{"formula": "trigonal Ti2SnO6", "sg": "P-31m", "xc": "r²SCAN+rVV10", "average LO phonon energy [meV]": 84}